DFT results

ZnGa₂Se₃S (Cm); r2SCAN+D4; energy relative to the composition-weighted average of ZnGa₂Se₄ and ZnGa₂S₄ in their I-42m forms: 4.506 meV atom⁻¹